Simulation summary

* Sr4YIn5 in P4/mmm, no. 123, (100)-oriented surface, top layer In (out of 5 In), then Sr4Y and, on the other side, top layer 4 In (out of 5 In), then Sr4Y: r2SCAN mean surface energy 0.90 J/m², mean tensile surface stress averaged over directions 0.2 N/m
* La8Cu3O16 in P1, no. 1, (010)-oriented surface, top layer 2 O, then La and, on the other side, top layer O, then LaO: r2SCAN mean surface energy 0.91 J/m², mean tensile surface stress averaged over directions 0.0 N/m
* Sc4Ni3Zn in P4/mmm, no. 123, (101)-oriented surface, top layer 2 Sc, then 2 Ni and, on the other side, top layer NiZn, then 2 Sc: r2SCAN mean surface energy 1.60 J/m², mean tensile surface stress averaged over directions 1.6 N/m
* SrMg4Au in Pmma, no. 51, (100)-oriented surface, top layer Mg, then Mg and Mg and, on the other side, top layer SrMgAu, then Mg: r2SCAN mean surface energy 0.84 J/m², mean tensile surface stress averaged over directions 0.4 N/m
* La2W2Si2C in C2/m, no. 12, (100)-oriented surface, top layer half a layer of La, then C and, on the other side, top layer half a layer of La, then Si: r2SCAN mean surface energy 1.85 J/m², mean tensile surface stress averaged over directions 0.6 N/m
* alpha-UOF4, (10-10)-oriented surface, top layer O, then half a layer of F and U and, on the other side, top layer half a layer of F, then 2 O: r2SCAN mean surface energy 0.22 J/m², filled surface states above valence top 0.74 eV, empty surface states below conduction bottom 0.13 eV, mean tensile surface stress averaged over directions 0.5 N/m
* Fe14CoAl in Cmmm, no. 65, (110)-oriented surface, top layer Fe3Al, then 4 Fe and, on the other side, top layer 4 Fe, then Fe3Co: r2SCAN mean surface energy 2.56 J/m², mean tensile surface stress averaged over directions 2.1 N/m
* Cd2Sn2Sb3P in C2, (001) surface, ending in Sb over Cd and, on the other side, ending in Cd over Sb: r2SCAN+rVV10 mean surface energy 0.62 J/m², mean tensile surface stress averaged over directions 1.3 N/m